{"compound": "Ta3W2", "space_group": "I4/mmm", "method": "HISS", "calculated band gap Eg [eV]": 0.0}
{"compound": "Bi2ZnCaBa", "space_group": "No. 36", "system": "+1% biaxial strain in the (001) plane", "method": "vdW-DF3-opt2", "lowest zone-center optical phonon frequency (negative if imaginary) [cm⁻¹]": 37.29}
{"compound": "TiVGe", "space_group": "No. 189", "method": "HSE06", "remark": "doubtful: it includes the strain energy of another functional's geometry", "formation energy per atom [eV atom⁻¹]": -0.4}
{"compound": "YSrSi", "space_group": "No. 129", "method": "HSE06", "remark": "doubtful: it includes the strain energy of another functional's geometry", "formation energy per atom [eV atom⁻¹]": -0.5}